First-principles data

compound & space group & case & functional & remark & result \\
\hline
amorphous In2O3 & - & O atom (bonded to 4 In; 3.13 Å from the defect) (the lower in coupling of 2 such) at interstitial H (charge -1; as a hydroxyl; nearest metals In at 2.5 Å, In at 2.6 Å, In at 2.7 Å, In at 2.9 Å and In at 3.0 Å) & HSE06 on r2SCAN geometries & such values missed their lab check; a learned potential made the glass; it may ionize in a larger cell; metals trap two of the electrons, and in HSE06 such forms are almost never as stable as charge +1 & nuclear quadrupole coupling constant C_Q of ¹⁷O -3.08 MHz \\
interstitial Ru in amorphous WO$_{3}$ & - & q = +3 e, averaged over the simulation cells & r2SCAN+rVV10 on r2SCAN geometries & not checked against measurements; a learned potential made the glass; a lower path may be missing; the glass settles at the lowest site, which raises the barrier & overall barrier to travel 10 Å from the most stable position 2.75 eV \\
bare Au(111) slab & - & surface Au atom (bonded to 9 Au, and to Si of the adsorbate; 0.1 Å above the adsorbate-free surface's top heavy atom) beside the adsorbed product of the step SiH2Cl2 → SiH2Cl* + Cl*, surface coverage 0.86 nm⁻² & r2SCAN+rVV10 & the real surface's full reconstruction is left out; the product may have lower forms & min. Au-Au bond distance 2.89 Å; longest Au–Au bond length 3.00 Å; gold–silicon bond distance to the adsorbate 2.36 Å \\
SiMe2Cl2 adsorbed on bare monoclinic HfO2(-111) & - & associative (non-dissociative) adsorption at 0.76 nm⁻² & HSE06-D3//r2SCAN+rVV10 & not checked against measurements; at best metastable, as a reacted form is lower in r2SCAN+rVV10 & E$_{ads}$ (negative for stable adsorption) -1.02 eV \\
Co substituting for Al at the Σ3 (112)[1-10] symmetric tilt grain boundary in CsCl-type RhAl & - & most stable site, one solute atom per 0.87 nm² & r2SCAN meta-GGA & - & nearest Al neighbor distance of the Co solute 2.48 Å; nearest Rh neighbor distance of the Co solute 2.58 Å; Co solute charge from Bader analysis 0.17 e; μ$_{Hirshfeld}$(Co solute) 2.02 Bohr magnetons; Voronoi cell volume of the Co solute 13.9 Å^3 \\
hydroxylated α-Al$_{2}$O$_{3}$ (0001) facet with bridge-bonded OH at a surface concentration of 15.3/nm² & - & Nb atom (bonded to 5 O, and to O of the surface) of intact adsorbed Nb(OEt)5, surface coverage 0.73 nm⁻² & HSE06 ΔSCF on r2SCAN+rVV10 geometries & its lab check passed, but had no case like this; its calibration, in a metal, may not carry over; less sure, as electrons probably drifted into a level that the hole pulls down; less sure for a transition metal in a compound & Nb 3d5/2 core-level binding energy (CLBE, from the surface's pre-adsorption vacuum level, aligned to one measured peak) 211.63 eV \\
inverse spinel Zn$_{2}$SnO$_{4}$ & #91 & Ba substituting for Zn, at the 4c position, 4 × O at ⟨d⟩ = 1.99 Å & HSE06 hybrid DFT & a charge may not be stable & zero-phonon line for electron capture in charge state +1 3.12 eV; reorganisation energy λ for electron capture by a centre of charge +1 0.64 eV; mean energy of the phonons coupled to electron capture by a center of charge +1 64 meV; HR factor S, lower limit (e⁻ capture, charge state +1) 10.1; classical nonradiative multiphonon (NMP) barrier for electron capture in charge state +1 2.38 eV; luminescence peak if a centre of charge +1 captures an electron radiatively 2.48 eV \\
Ga-Zn-O in the amorphous phase (Ga:Zn at. ratio 2:1) & - & O atom (bonded to 2 Ga and 2 Zn; 2.71 Å from the defect) at interstitial H (charge -1; as H on metal; nearest metals Ga at 1.6 Å, Zn at 2.5 Å, Zn at 3.0 Å, Zn at 3.1 Å and Zn at 3.2 Å) & r2SCAN meta-GGA & not checked against measurements; a learned potential made the glass; usually not the lowest form at this charge; without the cell's charged background, about 0.2 eV higher per unit of positive charge; with the core hole its sign may differ & O 1s binding energy shift without final-state effects, relative to the O average in the defect-free film -0.52 eV; initial-state ΔBE(O 1s) vs. the same atom without the defect -0.65 eV \\
O$_{3}$* → O$_{2}$* + O* on Ir(111) precovered with 1.9 hfac nm⁻² & - & 1.61 nm² cell, hfac: hexafluoroacetylacetonate & optB88-vdW//rev-vdW-DF2 & the same calculation in rev-vdW-DF2 missed its lab check on clean surfaces' barriers; the layer rearranges into a higher form than its reference, and a lower one may exist; an adsorbed state may be short-lived; it may split as it lands; no saddle, as the path falls straight to the products; the top lies below the separated reactants or products & energy barrier of the proposed pathway from the adsorbed reactant -0.06 eV \\
m-ZrO$_{2}$ & - & Ti substituting for Zr adjacent to Ga substituting for Zr, charge state -1 & r2SCAN meta-GGA & such values missed their lab check & initial-state shift in O 1s core-electron binding energy (ΔCEBE) from its perfect-crystal value, for a single atom 1.0 Å from the defect center -0.33 eV; initial-state shift in O 1s core-electron binding energy (ΔCEBE) from its perfect-crystal value, for a single atom 2.1 Å from the defect center 0.00 eV; initial-state shift in O 1s core-electron binding energy (ΔCEBE) from its perfect-crystal value, for a single atom 2.2 Å from the defect center -0.24 eV; initial-state shift in O 1s core-electron binding energy (ΔCEBE) from its perfect-crystal value, for a single atom 2.4 Å from the defect center -0.30 eV; initial-state shift in O 1s core-electron binding energy (ΔCEBE) from its perfect-crystal value, for a single atom 2.7 Å from the defect center -0.22 eV; O 1s ΔBE (initial state, defective minus perfect crystal, 2-atom average at 2.9 Å from the defect center) -0.29 eV \\
B3 AlP & - & Rh substituting for Al & r2SCAN with HSE06 band edges + a polaron self-interaction correction & such peaks were too low in GaN & luminescence peak if a centre of charge +1 captures an electron radiatively 1.10 eV \\
Hf(NMe2)4 adsorbed on bare diamond(100), with symmetric dimers (2×1) & - & coverage 0.99 per nm², reacted: split into HfC8H23N4 (on C) and H (on C), 1 C-H bond opened & rev-vdW-DF2//r2SCAN+rVV10 & the same calculation in r2SCAN+rVV10 missed its lab check; other products may be lower & adsorption energy of the reacted state relative to the gas-phase molecule (negative if exothermic) -6.04 eV \\